Simulation summary

1. the gas-phase reaction MoOI4 → MoOI3 + I: ωB97M-V//PBE0-D3(BJ) (remark: not checked against measurements; spin-contaminated) reaction enthalpy at 298 K 55.7 kJ/mol
2. insertion TiI₄(g) + SiF₂(g) → Ti(SiF₂I)I₃(g): CCSD(T)//ωB97X-D3(BJ) (remark: the same calculation in ωB97M-V missed its lab check on transition metals' reaction enthalpies; the bond is only partly broken in the product) reaction enthalpy at 298 K -43.5 kJ/mol
3. gas-phase reaction CH3N(CH3)CH2C(CH3)O → CH3C(CH2)O + N(CH3)2: CCSD(T)//PBE0-D3(BJ) (remark: not checked against measurements) reaction enthalpy at 298 K 304.2 kJ/mol
4. gas-phase reaction Bi(OiPr)3 + NH3 → Bi(NH2)(OiPr)2 + iPrOH: ωB97M(2)//PBE0-D3(BJ) (remark: not checked against measurements) reaction enthalpy at 298 K 41.5 kJ/mol
5. gas-phase reaction of TiCl₄ with (CH₃)₃CNH₂ to form Ti((CH₃)₃CNH)Cl₃ by proton transfer and HCl elimination: r2SCAN-D4//ωB97X-D3(BJ) (remark: the same calculation in ωB97M-V missed its lab check on transition metals' reaction enthalpies) reaction enthalpy at 298 K 41.6 kJ/mol
6. addition reaction WOF₄ + H₂ → WH(OH)F₄ in the gas phase: PBE0-D3(BJ)//ωB97X-D3(BJ) (remark: not checked against measurements) reaction enthalpy at 298 K 100.0 kJ/mol
7. gas-phase reaction Si(vinyl)F3 → SiHF3 + C2H2: CCSD(T)//PBE0-D3(BJ) (remark: not checked against measurements) reaction enthalpy at 298 K 180.9 kJ/mol
8. gas-phase reaction HfCl4 + cyclo[OSiH2OSiH2] → Hf(OSiH2OSiH2Cl)Cl3, second reactant: a molecular model of a siloxane ring of two Si; surface modeled: silica: CCSD(T)//ωB97X-D3(BJ) (remark: not checked against measurements; the new group bends back onto the metal, which a surface may not allow) reaction enthalpy at 298 K -136.1 kJ/mol
9. the gas-phase reaction GeH3(NMe2) → GeH2 + HNMe2: ωB97M-V//PBE0-D3(BJ) (remark: not checked against measurements) reaction enthalpy at 298 K 141.6 kJ/mol, Gibbs energy of reaction at 298 K and 1 bar 95 kJ/mol, Gibbs energy of reaction at 500 K and 1 bar 64 kJ/mol, Gibbs energy of reaction at 700 K and 1 bar 33 kJ/mol
10. gas-phase ligand exchange RhCp(CO)2 + AlCl3 → RhCl(CO)2 + AlCpCl2: PBE0-D3(BJ)//ωB97X-D3(BJ) (remark: not checked against measurements) reaction enthalpy at 298 K 142.0 kJ/mol
11. the gas-phase reaction PCl3 + HF → PFCl2 + HCl: PBE0-D3(BJ) reaction enthalpy at 298 K -24.7 kJ/mol, reaction entropy at 298 K and 1 bar 10 J/(mol K)
12. gas-phase reaction Lu(NEt2)3 → Lu(NHEt)(NEt2)2 + C2H4: PBE0-D3(BJ) (remark: not checked against measurements) reaction enthalpy at 298 K 97.7 kJ/mol, reaction entropy at 298 K and 1 bar 180 J/(mol K)
13. gas-phase reaction SiH2(CH3)2 → SiH2CH3 + CH3: CCSD(T)//PBE0-D3(BJ) (remark: not checked against measurements) reaction enthalpy at 298 K 373.5 kJ/mol
14. the gas-phase reaction Si(CH3)2(N(CH3)2)2 + Si(OH)2(OSiH3)2 → Si(CH3)2(N(CH3)2)(OSi(OH)(OSiH3)2) + HN(CH3)2, second reactant: a molecular model of a geminal silanol; surface modeled: silica: r2SCAN-D4//ωB97X-D3(BJ) (remark: not checked against measurements) reaction enthalpy at 298 K -80.0 kJ/mol
15. gas-phase ligand exchange Ru(MeCp)2 + AlH3 → RuH(MeCp) + AlH2(MeCp): ωB97M-V//ωB97X-D3(BJ) (remark: not checked against measurements) reaction enthalpy at 298 K 273.2 kJ/mol, Gibbs energy of reaction at 100 °C and 1 bar 243.1 kJ/mol, Gibbs energy of reaction at 200 °C and 1 bar 235.2 kJ/mol, Gibbs energy of reaction at 300 °C and 1 bar 227.3 kJ/mol, Gibbs energy of reaction at 400 °C and 1 bar 219.4 kJ/mol
16. the gas-phase reaction CH3CHCHC(CH3)O → CH3C(O)CHCHCH2 + H: rev-vdW-DF2//PBE0-D3(BJ) (remark: not checked against measurements) reaction enthalpy at 298 K 343.9 kJ/mol
17. gas-phase reaction SiI3N(C(CH3)(NCH3))(CH3) → SiIN(C(CH3)(NCH3))(CH3) + I2: RPBE//PBE0-D3(BJ) (remark: not checked against measurements) reaction enthalpy at 298 K 177.2 kJ/mol
18. gas-phase reaction AlCl2F → AlClF + Cl: optB88-vdW//PBE0-D3(BJ) (remark: not checked against measurements) reaction enthalpy at 298 K 459.1 kJ/mol
19. gas-phase ligand-exchange reaction WCl₆ + AlI₃ → WCl₅I + AlClI₂: PW6B95-D3(BJ)//ωB97X-D3(BJ) (remark: not checked against measurements) reaction enthalpy at 298 K -3.2 kJ/mol
20. gas-phase reaction Rh(thd)(C2H4)2 + H2 → RhH(C2H4)2 + Hthd, thd: 2,2,6,6-tetramethyl-3,5-heptanedionato: PBE0-D3(BJ) (remark: not checked against measurements) reaction enthalpy at 298 K 116.2 kJ/mol, reaction entropy at 298 K and 1 bar 94 J/(mol K)
21. gas-phase reaction CH2F2 → CH2F + F: ωB97M-V//PBE0-D3(BJ) (remark: not checked against measurements) reaction enthalpy at 298 K 497.1 kJ/mol
22. gas-phase reaction SnH3(NEt2) → SnH4 + EtN=CHMe: ωB97M-V//PBE0-D3(BJ) (remark: not checked against measurements) reaction enthalpy at 298 K 57.2 kJ/mol, Gibbs energy of reaction at 298 K and 1 bar 13 kJ/mol, Gibbs energy of reaction at 500 K and 1 bar -19 kJ/mol, Gibbs energy of reaction at 700 K and 1 bar -50 kJ/mol
23. gas-phase reaction MoOF4 + Si(NH2)4 → MoO(NHSi(NH2)3)F3 + HF, second reactant: a molecular model of an amino group; surface modeled: silicon nitride: PW6B95-D3(BJ)//ωB97X-D3(BJ) (ωB97X-V for some structures) (remark: not checked against measurements; the new group bends back onto the metal, which a surface may not allow) reaction enthalpy at 298 K -25.7 kJ/mol
24. gas-phase reaction CH3CH2SH + Si(OH)3(Si(OH)3) → SiH(OH)3 + Si(OH)3(SCH2CH3), second reactant: a molecular model of an oxygen vacancy, which is an Si-Si bond; surface modeled: silica: PBE0-D3(BJ)//ωB97X-D3(BJ) (remark: not checked against measurements) reaction enthalpy at 298 K -74.6 kJ/mol
25. gas-phase ligand-exchange reaction Nb(CH₃)₃Cl₂ + AlH₃ → NbH(CH₃)₂Cl₂ + AlH₂(CH₃): ωB97M-V//ωB97X-D3(BJ) (remark: not checked against measurements) reaction enthalpy at 298 K -13.6 kJ/mol, Gibbs energy of reaction at 100 °C and 1 bar -25.8 kJ/mol, Gibbs energy of reaction at 200 °C and 1 bar -29.2 kJ/mol, Gibbs energy of reaction at 300 °C and 1 bar -32.5 kJ/mol, Gibbs energy of reaction at 400 °C and 1 bar -35.8 kJ/mol
26. the gas-phase silylation Cu(acac)2 + Si2H6 → Cu(SiH3)(acac) + SiH3OC(CH3)(CHC(CH3)(O)), acac: acetylacetonate: r2SCAN-D4//ωB97X-D3(BJ) (remark: not checked against measurements) reaction enthalpy at 298 K 88.6 kJ/mol
27. gas-phase reaction NiCp(NO) → Ni(NO) + Cp: RPBE//PBE0-D3(BJ) (remark: not checked against measurements) reaction enthalpy at 298 K 377.0 kJ/mol
28. the gas-phase reaction Al(CH2CHCH2)(N(CH3)2)2 → Al(N(CH3)2)2 + CH2CHCH2: optB88-vdW//PBE0-D3(BJ) (remark: not checked against measurements) reaction enthalpy at 298 K 258.4 kJ/mol
29. gas-phase reaction Si(OCH3)3(CH2CH2CH3) + SiF(OSiH3)3 → SiF(OCH3)2(CH2CH2CH3) + Si(OCH3)(OSiH3)3, second reactant: a molecular model of a fluoride; surface modeled: silica: PBE0-D3(BJ)//ωB97X-D3(BJ) (remark: not checked against measurements) reaction enthalpy at 298 K -9.4 kJ/mol
30. the gas-phase reaction GeMe3(NEtMe) → GeHMe3 + MeN=CHMe: ωB97M(2)//PBE0-D3(BJ) (remark: not checked against measurements) reaction enthalpy at 298 K 84.4 kJ/mol
31. gas-phase reaction Al(C2H5)2(CH3) → Al(C2H5)(CH3) + C2H5: optB88-vdW//PBE0-D3(BJ) (remark: not checked against measurements) reaction enthalpy at 298 K 298.6 kJ/mol
32. gas-phase oxidative addition Ru(CH3)Cp(CO) + SiH2Cl2 → RuH(SiHCl2)(CH3)Cp(CO): ωB97M-V//ωB97X-D3(BJ) (remark: this method missed its lab check on transition metals' reaction enthalpies; the bond is only partly broken in the product) reaction enthalpy at 298 K -176.3 kJ/mol, Gibbs energy of reaction at 100 °C and 1 bar -102.9 kJ/mol, Gibbs energy of reaction at 200 °C and 1 bar -82.7 kJ/mol, Gibbs energy of reaction at 300 °C and 1 bar -62.6 kJ/mol, Gibbs energy of reaction at 400 °C and 1 bar -42.6 kJ/mol